crystal, system, functional, remark, "log10 of the net rate per site in s⁻¹, ignoring competing reactions (150 °C)", "log10 of the net rate per site in s⁻¹, ignoring competing reactions (250 °C)", "log10 of the net rate per site in s⁻¹, ignoring competing reactions (350 °C)", "log10 of the net rate per site in s⁻¹, ignoring competing reactions (450 °C)"
amorphous Al2O3 with 7.2 OH per nm², "reaction C4H10O3P* + H2 → BuPO3H2 + H* at a full inhibitor layer of butylphosphonic acid (bound by BuPO3H2 + OH* → PC4H10O3* + H2O; 5.4 per nm²), 1.11 nm² cell, gas at 10 Pa", transition-state theory on HSE06-D3(BJ)//r2SCAN+rVV10, r2SCAN+rVV10 missed its lab check on layers' densities and losses; a higher saddle may lie on the way; one patch of a glass that a learned potential made; other bonds change too; the loss may only thin the layer; the reference surface relaxed to a lower form; the slab has a lower form, -20.2, -15.3, -12.4, -10.3